First-principles data

crystal; system; functional; result
m-phase Hf0.5Zr0.5O2 (P21/c) containing aluminum at 9.38% and vanadium at 9.38% of all cations; σ = 0, single SQS configuration, Hf13Zr13Al3V3O64; r2SCAN+rVV10; "effective coordination of Al atoms 5.0; mean bond length of aluminum atoms 1.892 Å; effective coordination of Hf atoms 6.3; mean bond length of hafnium atoms 2.108 Å; effective coordination of Zr atoms 6.3; mean bond length of zirconium atoms 2.120 Å"
antipolar orthorhombic (Pbca) ZrO2 with Al on 12.5% of the cation sites and Mo on 6.25% of the cation sites; stress-free, one quasi-random Zr26Al4Mo2O64 cell; r2SCAN+rVV10; "effective coordination of Al atoms 5.1; mean bond length of aluminum atoms 1.943 Å; effective coordination of Zr atoms 6.7; mean bond length of zirconium atoms 2.142 Å; effective coordination of Mo atoms 5.4; mean bond length of molybdenum atoms 1.918 Å"
rock salt-type Al0.75Sc0.25N:Mg,Hf (2.08% Mg, 2.08% Hf, relative to all cations); σ = 0, single SQS configuration, Al34Sc12HfMgN48; r2SCAN+rVV10; "effective coordination of Al atoms 5.9; mean bond length of aluminum atoms 2.062 Å; effective coordination of Sc atoms 5.9; mean bond length of scandium atoms 2.156 Å; effective coordination of Mg atoms 5.8; mean bond length of magnesium atoms 2.141 Å"
sphalerite-type AlN with Be and Ge occupying 4.17% and 4.17% of the cation sublattice, respectively; σ = 0, single SQS configuration, Al44Be2Ge2N48; r2SCAN+rVV10; "effective coordination of Al atoms 4.0; mean bond length of aluminum atoms 1.887 Å; effective coordination of Ge atoms 4.0; mean bond length of germanium atoms 1.872 Å; effective coordination of Be atoms 3.9; mean bond length of beryllium atoms 1.827 Å"
rock salt-type Al0.67Sc0.33N:Mg,Si (8.33% Mg, 8.33% Si, relative to all cations); σ = 0, single SQS configuration, Al24Sc16Si4Mg4N48; r2SCAN+rVV10; "effective coordination of Al atoms 5.7; mean bond length of aluminum atoms 2.062 Å; effective coordination of Sc atoms 5.8; mean bond length of scandium atoms 2.165 Å; effective coordination of Mg atoms 5.8; mean bond length of magnesium atoms 2.161 Å"
neodymium-doped AlN, hexagonal BN-like polymorph with planarity enforced, 4.17% cation-site doping; σ = 0, single SQS configuration, Al46Nd2N48; r2SCAN+rVV10; "effective coordination of Al atoms 4.5; mean bond length of aluminum atoms 1.949 Å; effective coordination of Nd atoms 4.9; mean bond length of neodymium atoms 2.254 Å; effective coordination of N atoms 4.4; mean bond length of nitrogen atoms 1.952 Å"